DFT results

Compound  Symmetry  System  Method  Remark  E_form [eV]
tetragonal V₂MoMn  P4/mmm, no. 123  neutral vanadium-on-Mn antisite, relative to the pure elements, supercell of 32 atoms  r2SCAN  -  -0.09
trigonal Hf₈C₃N₃S₂  P3̄m1, no. 164  neutral Hf vacancy (next to 6 N), relative to the pure elements, supercell of 48 atoms  PBEsol  -  2.52
orthorhombic HfWMo₂Si₈  Cmmm, no. 65  neutral H in an interstitial position, relative to the pure elements, supercell of 24 atoms  BLYP  doubtful: it includes the strain energy of another functional's geometry  0.81
tetragonal Ba₂Ga₃Al₄Ge  P4̄m2, no. 115  neutral Ga-on-Al antisite (site 3 of 3), relative to the pure elements, supercell of 40 atoms  HSE06  doubtful: it includes the strain energy of another functional's geometry  -0.13
trigonal Pt₅NiAl₉  P3m1, no. 156  neutral Al vacancy (site 4 of 9), relative to the pure elements, supercell of 45 atoms  vdW-DF3-opt2  doubtful: it includes the strain energy of another functional's geometry  2.14
monoclinic GaAl₂PSb₂  Cm, no. 8  neutral Sb interstitial, relative to the pure elements, supercell of 30 atoms  PBEsol  doubtful  2.43
monoclinic HfZrGa₂  C2, no. 5  neutral Ga vacancy (next to 2 Ga, 5 Hf and 2 Zr), relative to the pure elements, supercell of 32 atoms  HSE06  doubtful: it includes the strain energy of another functional's geometry  3.20
rhombohedral Pb₂SnBr₆  R3̄m, no. 166  neutral Pb-on-Br antisite (site 2 of 3), relative to the pure elements, supercell of 36 atoms  SCAN+rVV10  doubtful: it includes the strain energy of another functional's geometry  3.74
orthorhombic BaLaNO  Pmc2₁, no. 26  neutral N interstitial, relative to the pure elements, supercell of 32 atoms  r2SCAN+D3(BJ)-ATM  doubtful: it relaxed to a cell whose proportions differ from the given one's by over 8%  0.22
rhombohedral SrMgAgZn  R3m, no. 160  neutral Ag-on-Mg antisite, relative to the pure elements, supercell of 32 atoms  MACE-MPA-0 (machine-learned potential)  -  0.05
orthorhombic Mg₆CdZnO₈  Cmmm, no. 65  neutral H in an interstitial position, relative to the pure elements, supercell of 32 atoms  HSE06  doubtful: it includes the strain energy of another functional's geometry  3.14
trigonal TiSn₄S₁₀  P3̄m1, no. 164  neutral Ti interstitial, relative to the pure elements, supercell of 45 atoms  HSE06+D3(BJ)  doubtful: it includes the strain energy of another functional's geometry  -1.07
triclinic In₇P₄Sb₃  P1, no. 1  neutral P vacancy (site 4 of 4), relative to the pure elements, supercell of 28 atoms  PBEsol  -  2.11
triclinic Mo₄STe₇  P1, no. 1  neutral Mo vacancy (site 2 of 4), relative to the pure elements, supercell of 24 atoms  rVV10  -  2.56
VW3N4  Pmm2  neutral W vacancy (site 2 of 3), 32-atom cell, from the pure elements  r2SCAN  -  -2.33
orthorhombic SnSi₇C₂Ge₆  Imm2, no. 44  neutral Cu in an interstitial position, relative to the pure elements, supercell of 32 atoms  N12  doubtful: it includes the strain energy of another functional's geometry  -0.51
V3Co5  Cmmm  neutral Co-on-V antisite (next to 8 Co and 4 V), 32-atom cell, V-rich  PBEsol  -  -0.01
Ti3InS6  P-3m1  neutral S vacancy (site 2 of 3), 30-atom cell, from the pure elements  r2SCAN+rVV10  -  2.57
monoclinic ScAgSn₂Se₄  P2/m, no. 10  neutral Sn-on-Sc antisite, relative to the pure elements, supercell of 32 atoms  PBEsol  -  2.48
monoclinic CsAsH  C2/m, no. 12  neutral As vacancy, relative to the pure elements, supercell of 54 atoms  HSE06  doubtful: it includes the strain energy of another functional's geometry  2.29
tetragonal BaAgIn₆  P4/mmm, no. 123  neutral Ba-on-In antisite (next to 2 Ag and 3 In), relative to the pure elements, supercell of 32 atoms  PBEsol  -  0.80
trigonal Y₃IrAl₃SnGe  P3, no. 143  neutral C in an interstitial position, relative to the pure elements, supercell of 27 atoms  PET-MAD-S 1.6 (machine-learned potential)  -  0.94
cubic MnHfF₆  Fm3̄m, no. 225  neutral Hf interstitial, relative to the pure elements, supercell of 32 atoms  HSE06  doubtful: it includes the strain energy of another functional's geometry  7.75
tetragonal La₂Mn₃ZnGe₄  P4̄m2, no. 115  neutral Ge-on-Mn antisite (site 3 of 3), relative to the pure elements, supercell of 30 atoms  PBEsol  -  0.42
trigonal NbTi₂Si₃C₆  P3m1, no. 156  neutral Si vacancy (site 2 of 3), relative to the pure elements, supercell of 48 atoms  r2SCAN+SOC  -  4.46
CuInCl4  I-4  neutral In-on-Cu antisite, 30-atom cell, from the pure elements  PBEsol  -  -0.03
cubic perovskite TlMnCl3  Pm-3m  neutral Cl vacancy, 30-atom cell, from the pure elements  LDA  doubtful: it includes the strain energy of another functional's geometry  4.24
Sn3Si4C3  Cm  neutral C-on-Si antisite (next to 4 Si), 30-atom cell, from the pure elements  PBEsol  -  0.10
KSrBr3  R-3  neutral Sr vacancy, 30-atom cell, from the pure elements  r2SCAN+rVV10  doubtful: it includes the strain energy of another functional's geometry  8.41
PtAgF6  R-3  neutral F vacancy, 32-atom cell, from the pure elements  PBEsol  -  2.84
orthorhombic Ti₃SnC  Cmcm, no. 63  neutral Sn vacancy, relative to the pure elements, supercell of 30 atoms  r2SCAN+SOC  -  3.13
CsCl-type CaPd  Pm3̄m, no. 221  neutral N in an interstitial position, Ca-rich limit, 32-atom supercell  HSE06  doubtful: it includes the strain energy of another functional's geometry  0.06